Simulation summary

Task: estimate the r²SCAN+SOC result for S substituting for O in κ-Zr₉Mo₄O₃ (1 out of 6).
Answer: density of states within about 0.4 eV of the Fermi level 0.643 states/eV per atom

Q: What does BEEF-vdW give for Co₅CuGa₄(110) (P4/mmm) (8.0 Å thick) (remark: doubtful: it includes the strain energy of another functional's geometry)?
A: The surface energy is 1.49 J/m².

Task: estimate the r2SCAN result for YNi₂Zn₄(101) (I4/mmm) (11.7 Å thick).
Answer: surface energy 1.65 J/m²

Q: What does HISS give for Sc₃IrGa₅(101̄0) (P6̄2m) (5.7 Å thick)?
A: The work function is 3.93 eV.

Q: What does PBEsol give for Hg substituting for Zn in ordered Mg₀.₇₅Zn₀.₂₅Pt (C2/m) (1 out of 4)?
A: The substitution energy is 1.02 eV.

Task: estimate the PBEsol result for Pd₈Au₂Te(110) (C2/m) (11.6 Å thick).
Answer: density of states within about 0.2 eV of the Fermi level 0.936 states/eV per atom

Q: What does HSE06 give for a neutral Cd self-interstitial in Mg₂CdZn₅O₈ (R3m) (48 atoms per supercell)?
A: The computed widest gap near the Fermi level is 1.657 eV and the computed gap between filled and empty levels is 1.657 eV.

Q: What does HSE06 give for a (001)-oriented slab of ScAs (roughly 14 Å in thickness, outermost Sc sites occupied by Y)?
A: The computed band gap is 0.00 eV.

Task: estimate the r2SCAN result for a neutral vacancy on the Pt sublattice (next to 4 Ga and 8 Pt) in NbPt₆Ga (P4/mmm) (32 atoms per supercell).
Answer: mean outward shift of the defect site's first shell of neighbours -0.057 Å and largest shift of a host atom 0.115 Å

Q: What does SevenNet-l3i5 (machine-learned potential) give for Sr₂PdIn₂Sn₄ (I4/mmm)?
A: The energy of formation is -0.45 eV per atom.

Q: What does PET-OMat-S (machine-learned potential) give for a neutral vacancy on the Al sublattice (next to 6 Al, 3 Cr and 3 Ti) in Ti₃CrAl₂C₂ (P3m1) (32-atom supercell, elemental reference states)?
A: The defect formation energy is 2.60 eV.

Task: estimate the PBEsol result for Ba₂Ca₂SbBiS (I4mm) (remark: doubtful).
Answer: hole mass (harmonic mean over directions) 0.187 m_e

Task: estimate the r2SCAN result for Pb substituting for Fe (site 2 of 2) in Fe3O4 (Amm2) (1 in 18).
Answer: lattice constant a 9.966 Å, lattice constant b 2.846 Å, lattice constant c 9.903 Å, mean distance from the doped site to its 6 nearest neighbours 2.403 Å and change in volume per atom 4.396 %

Task: estimate the LDA result for a neutral Au-on-Sc antisite (site 3 of 3) in Sc₅Co₂Au (Fmmm) (32 atoms per supercell).
Answer: density of states within about 0.4 eV of the Fermi level 0.971 states/eV per atom

Q: What does HSE06 give for LuScH2O2Se2 (Pm)?
A: The computed band gap is 2.63 eV.

Task: estimate the HSE06 result for N substituting for Ge (site 2 of 2) in SnGe₂Si₉ (R3) (1 out of 8).
Answer: computed widest gap near the Fermi level 0.695 eV, computed gap between filled and empty levels 0.695 eV, net spin moment of the cell 1 μB and largest spin moment on one atom 0.269 μB

Q: What does optB86b-vdW give for CuAl₂Se₄ (I4̄2m) (remark: doubtful: it includes the strain energy of another functional's geometry)?
A: The energy of formation is -0.63 eV per atom.

Q: What does LDA give for a neutral vacancy on the Co sublattice in VMnFeCo (F4̄3m) (32-atom supercell, elemental reference states) (remark: doubtful: it includes the strain energy of another functional's geometry)?
A: The defect formation energy is 2.75 eV.

Q: What does MACE-MPA-0 (machine-learned potential) give for ZnO(100) (Pbca) (8.2 Å thick)?
A: The surface energy is 0.54 J/m².

Q: What does PET-MAD-S 1.6 (machine-learned potential) give for ZnGePAs (Cc)?
A: The lowest optical phonon at the zone centre (negative if imaginary) is 85.54 cm⁻¹.

Q: What does GAM give for P substituting for Se in MnFe3Se4 (P-42m) (1 in 16) (remark: doubtful: it includes the strain energy of another functional's geometry)?
A: The substitution energy is 1.05 eV.

Q: What does HSE12 give for a (001)-oriented slab of CaPd₂Sn (~11 Å thick, indexed on the ordered crystal's axes, outermost Ca replaced by Mg)?
A: The density of states within about 0.2 eV of the Fermi level is 0.298 states/eV per atom.

Q: What does HSE06 give for AgCdGaTe₃(010) (Cm) (8.9 Å thick)?
A: The electron affinity is 3.52 eV.

Q: What does r2SCAN give for a neutral vacancy on the Sb sublattice in ordered InP₀.₇₅Sb₀.₂₅ (Pmm2) (32 atoms per supercell) (remark: doubtful: the result may have an error that comes from the set-up or the analysis)?
A: The largest spin moment on one atom is 0.072 μB.